Calculated properties

4H-SiC, nearest-neighbor Ge$_{\mathrm{Si}}$–B$_{\mathrm{C}}$ pair, 4H polytype, charge +1, spin 1, on the hexagonal site of Si and the quasi-cubic site of C, about C1 symmetry, nucleus: Si with 3 C at 1.87 to 1.89 Å and 1 B at 1.99 Å, 1.99 Å from the atom with the most spin by DD-PBE0 on HSE06 geometries (remark: the ground state is unsure; the isotropic part lacks core polarization) => Si-29 contact hyperfine constant 4.90 MHz, axial component b of the ²⁹Si hyperfine tensor (A∥ = a + 2b) -8.32 MHz